DFT results

Zn6PtPd (P4/mmm) was studied in r²SCAN, where its bulk modulus B equals 140 GPa.
Ir6CoCr (P4/mmm) was studied in r²SCAN, where its bulk modulus B equals 311 GPa.